[r2SCAN meta-GGA] amorphous InGaZnO4 with a low mass density of 4.75 g cm⁻³, O atom (bonded to 1 In, 1 Ga and 1 Zn; 3.91 Å from the defect) at an O vacancy holding one H (charge +1; as H on metal; the missing O was bonded to 2 In, 1 Ga and 1 Zn; nearest metals Zn at 2.1 Å, Ga at 2.2 Å, In at 2.6 Å, In at 2.7 Å and Ga at 3.3 Å) (remark: such values missed their lab check; a learned potential made the glass): electric quadrupole coupling constant C_Q of the O-17 nucleus = 4.80 MHz, quadrupolar asymmetry = 0.47